First-principles data

Calculations on Sc3In [Pm-3m] with DFT-r2SCAN yield a ρ_calc of 4.48 g/cm3, a signed distance to the hull of all other phases (positive above) of 17 meV per atom, a cohesive energy (E_coh) of 3.98 eV atom⁻¹ and a total density of states (TDOS) at EF of 0.60 per eV per atom. As measured, Sc3In (hexagonal, P63/mmc) has a density of 4.38 g/cm³. Calculations on caesium platinide (Cs2Pt) [Pnma, orthorhombic] with r2SCAN+rVV10 yield a ρ_calc of 6.77 g/cm3 and a cohesive energy (E_coh) of 2.67 eV atom⁻¹. Calculations on Ba2BiN2Nb [P2_1/m, monoclinic] with r2SCAN+rVV10 yield a ρ_calc of 6.32 g/cm3, a signed distance to the hull of all other phases (positive above) of 137 meV per atom and a cohesive energy (E_coh) of 5.02 eV atom⁻¹. Calculations on FeLi4Sb2 [P-4m2, tetragonal] with DFT-r2SCAN yield a ρ_calc of 4.25 g/cm3, a signed distance to the hull of all other phases (positive above) of 155 meV per atom, a cohesive energy (E_coh) of 2.71 eV atom⁻¹ and a total density of states (TDOS) at EF of 0.07 per eV per atom. With DFT-r2SCAN, we obtain for Ra2SbSe [C2/m] a ρ_calc of 6.42 g/cm3, a signed distance to the hull of all other phases (positive above) of 66 meV per atom and a cohesive energy (E_coh) of 3.61 eV atom⁻¹. Calculations on β-BaCu2S2 with DFT-r2SCAN yield a ρ_calc of 5.71 g/cm3, a signed distance to the hull of all other phases (positive above) of 12 meV per atom and a cohesive energy (E_coh) of 4.26 eV atom⁻¹. Calculations on Cu2CoSiS4 [I-42m] with DFT-r2SCAN yield a ρ_calc of 4.04 g/cm3, a signed distance to the hull of all other phases (positive above) of -14 meV per atom and a cohesive energy (E_coh) of 4.19 eV atom⁻¹. As measured, it has a density of 3.96 g/cm³ (tetragonal, calculated from X-ray cell). With r2SCAN+rVV10, we obtain for BaPSb [P2_1/m, monoclinic] a ρ_calc of 5.26 g/cm3, a signed distance to the hull of all other phases (positive above) of 37 meV per atom, a cohesive energy (E_coh) of 3.78 eV atom⁻¹ and a total density of states (TDOS) at EF of 0.31 per eV per atom.